Relaxed structures from a DFT study of these cases:
- an O vacancy with added 2 H near the interface of amorphous Al2O3 on β-Ga2O3(-201)
- an O vacancy near the interface of amorphous Al2O3 on β-Ga2O3(-201)

They can include metastable forms and reference structures, such as a clean host or a free molecule. Learned potentials proposed many of the starting structures, and made any amorphous part.

A periodic cell (Al48Ga60H2O161, charge +2), relaxed in HSE06:
271
Lattice="10.5862 0 0 0.3246 10.5813 0 0 0 25.3893" pbc="T T T"
Al 0.438 9.949 0.017
Ga 5.937 8.697 0.104
Ga 3.653 6.672 0.235
Ga 9.859 2.261 0.348
Ga 7.811 0.161 0.422
Ga 1.694 4.243 0.422
O 3.377 4.863 0.794
O 5.425 6.957 0.752
O 0.991 2.663 1.013
O 0.408 5.519 1.041
O 7.6 9.072 0.971
O 9.575 0.479 1.144
O 4.75 9.976 1.084
O 6.183 4.037 1.192
O 8.387 6.135 1.16
O 6.65 1.454 1.266
O 3.859 1.91 1.269
O 2.584 7.715 1.274
O 10.469 8.508 1.296
O 1.827 10.44 1.304
O 8.757 3.391 1.367
Ga 6.421 5.905 2.018
Ga 4.317 3.78 2.103
Ga 2.056 1.617 2.233
Ga 1.022 7.203 2.25
Ga 8.673 8.04 2.177
Ga 3.188 9.289 2.176
Ga 5.043 0.81 2.453
Ga 7.253 2.913 2.526
Ga 9.348 4.96 2.483
Ga 10.829 10.121 2.619
O 2.728 3.237 3.138
O 4.912 5.334 3.114
O 7.096 7.38 3.118
O 3.299 0.385 3.306
O 9.885 6.724 3.254
O 5.491 2.531 3.353
O 7.661 4.64 3.376
O 2.062 6.043 3.42
O 4.278 8.193 3.405
O 1.471 8.846 3.405
O 9.234 9.469 3.421
O 0.602 1.097 3.457
O 10.507 3.926 3.536
O 6.453 10.256 3.494
O 8.323 1.768 3.6
Ga 3.766 6.511 3.97
Ga 5.973 8.542 4.017
Ga 1.634 4.377 4.069
Ga 7.783 0.108 4.166
Ga 10.001 2.274 4.165
Ga 9.769 6.872 5.139
Ga 3.204 0.508 5.173
Ga 5.39 2.638 5.223
Ga 7.575 4.758 5.233
Ga 1.389 8.947 5.255
O 4.909 0.943 5.714
O 9.285 5.194 5.723
O 0.865 7.269 5.736
O 3.078 9.416 5.747
O 7.091 3.068 5.757
O 1.502 4.479 5.933
O 3.678 6.598 5.87
O 5.876 8.697 5.897
O 7.699 0.248 6.004
O 2.076 1.702 5.979
O 9.885 2.384 6.008
O 4.24 3.832 5.96
O 6.425 5.949 5.963
O 8.626 8.043 5.957
O 10.806 10.157 5.994
Ga 4.11 8.343 6.95
Ga 0.516 1.126 6.995
Ga 8.119 2.02 7.033
Ga 2.691 3.247 6.979
Ga 10.301 4.137 7.001
Ga 4.865 5.376 6.954
Ga 1.91 6.228 6.966
Ga 7.067 7.48 6.963
Ga 9.247 9.577 6.992
Ga 6.269 10.474 6.984
O 9.329 0.772 8.019
O 6.555 1.44 8.011
O 0.932 2.898 8.005
O 8.741 3.57 8.022
O 3.117 5.019 7.993
O 0.358 5.656 8.006
O 5.292 7.118 7.983
O 2.534 7.777 7.953
O 7.474 9.219 7.997
O 4.725 9.888 7.973
O 1.553 0.06 8.233
O 3.737 2.188 8.221
O 5.908 4.315 8.228
O 8.097 6.417 8.232
O 10.281 8.517 8.238
Ga 3.255 0.501 8.759
Ga 5.417 2.642 8.797
Ga 7.59 4.756 8.819
Ga 9.791 6.84 8.801
Ga 1.396 8.954 8.776
Ga 5.208 7.225 9.85
Ga 9.232 0.889 9.875
Ga 0.823 3.026 9.861
Ga 3.015 5.133 9.863
Ga 7.386 9.334 9.857
O 0.336 1.346 10.434
O 2.521 3.454 10.422
O 4.704 5.565 10.45
O 6.891 7.664 10.444
O 9.067 9.79 10.438
O 3.165 0.616 10.627
O 4.043 8.412 10.625
O 1.29 9.072 10.643
O 6.238 10.538 10.641
O 8.089 2.082 10.686
O 5.338 2.753 10.67
O 10.26 4.204 10.683
O 7.506 4.866 10.696
O 1.863 6.317 10.672
O 9.693 6.956 10.677
Ga 1.394 0.252 11.625
Ga 4.674 9.954 11.609
Ga 6.519 1.502 11.653
Ga 3.58 2.393 11.657
Ga 8.698 3.639 11.689
Ga 5.733 4.511 11.729
Ga 0.299 5.749 11.69
Ga 7.922 6.6 11.725
Ga 2.495 7.848 11.654
Ga 10.118 8.713 11.67
O 2.039 1.779 12.639
O 10.741 10.269 12.643
O 4.784 1.16 12.722
O 4.164 3.937 12.686
O 6.353 6.05 12.722
O 8.559 8.144 12.679
O 2.918 9.597 12.675
O 6.968 3.285 12.789
O 9.134 5.376 12.829
O 0.713 7.512 12.778
O 7.545 0.437 12.887
O 9.742 2.58 12.903
O 1.339 4.684 12.879
O 5.686 8.902 12.861
O 3.49 6.836 12.963
Ga 9.254 0.884 13.347
Ga 0.881 2.99 13.329
Ga 7.383 9.324 13.376
Ga 3.012 5.141 13.469
Ga 5.188 7.248 13.471
Al 2.838 9.724 14.436
Al 4.731 1.205 14.504
Al 6.92 3.353 14.58
Al 9.16 5.448 14.645
Al 0.592 7.622 14.576
O 4.492 10.171 14.997
O 6.35 1.726 15.064
O 0.214 5.96 15.133
O 1.349 0.243 15.162
O 9.111 0.997 15.215
O 0.865 2.902 15.182
O 8.583 3.793 15.212
O 2.186 8.233 15.153
O 7.271 9.447 15.235
O 5.726 4.504 15.285
O 2.937 5.069 15.287
O 5.353 7.353 15.324
O 3.613 2.313 15.357
O 8.029 6.594 15.411
O 10.017 8.73 15.371
Al 7.368 0.533 16.022
Al 1.987 1.706 15.958
Al 6.418 6.063 16.003
Al 9.891 2.75 16.108
Al 4.087 3.907 16.124
Al 5.587 9.007 16.171
Al 10.523 10.323 16.168
Al 1.393 5.185 16.444
Al 8.501 8.26 16.422
Al 2.349 8.312 16.945
O 0.083 1.384 17.126
O 5.748 0.045 17.192
H 7.832 1.764 17.2
O 10.493 4.165 17.17
O 8.774 10.07 17.191
O 6.763 8.055 17.341
O 3.964 9.037 17.26
O 2.572 4.131 17.412
O 1.521 6.798 17.366
O 1.061 9.47 17.442
O 2.644 1.033 17.53
O 6.762 5.362 17.59
O 4.99 3.574 17.725
O 9.333 7.188 17.704
Al 4.116 0.11 17.909
Al 1.107 0.452 18.234
Al 8.196 6.006 18.372
Al 7.556 0.496 18.589
Al 6.619 3.768 18.656
Al 3.679 4.159 18.741
Al 0.317 7.463 18.693
Al 10.191 4.143 18.896
O 8.432 4.29 18.967
Al 6.585 8.278 19.101
O 6.564 1.944 19.157
O 3.95 5.648 19.62
O 10.665 5.78 19.558
O 2.01 7.996 19.621
O 4.317 0.472 19.669
O 7.491 6.865 19.746
O 4.874 8.364 19.711
O 7.512 9.659 19.673
O 8.921 0.967 19.841
O 1.022 0.239 19.908
O 0.406 2.93 19.886
O 10.21 8.657 19.9
O 3.407 2.966 20.028
Al 3.495 7.251 20.122
Al 5.103 2.113 20.209
H 8.347 1.568 20.344
O 5.809 3.976 20.321
Al 1.875 3.122 20.85
Al 1.139 9.16 20.832
Al 4.357 9.732 20.784
Al 10.534 1.339 20.925
Al 8.942 9.551 20.907
Al 5 5.37 21.18
Al 0.276 5.844 21.309
Al 7.949 6.518 21.417
O 1.629 4.705 21.676
O 2.848 9.472 21.736
O 9.19 5.259 21.84
O 4.049 6.89 21.779
O 10.492 10.304 21.843
O 5.437 1.678 21.936
O 1.503 1.852 21.96
O 6.348 6.253 22.033
O 0.843 7.359 21.986
O 8.593 8.054 21.963
O 5.491 9.403 22.07
O 9.404 2.241 22.186
O 7.754 0.04 22.251
O 4.304 4.35 22.542
Al 6.107 0.16 22.727
Al 5.441 7.686 22.807
Al 8.843 3.763 22.911
Al 5.531 3.143 22.965
Al 2.683 4.803 23.119
Al 9.197 0.676 23.21
O 7.133 3.72 23.486
Al 3.072 9.444 23.541
Al 1.712 1.755 23.693
Al 0.968 7.384 23.723
Al 8.593 8.277 23.728
O 6.87 7.974 23.964
O 3.034 0.566 24.085
O 2.11 3.446 24.106
O 2.231 6.169 24.164
O 9.853 7.041 24.24
O 4.244 8.207 24.156
O 1.493 8.979 24.231
O 0.196 1.052 24.317
O 9.723 4.155 24.393
O 9.38 9.747 24.358
O 5.235 2.438 24.519
O 6.165 10.543 24.468
O 8.227 1.68 24.651
Al 4.451 0.941 25.2
Al 6.831 2.869 25.247
Al 9.583 5.656 25.305
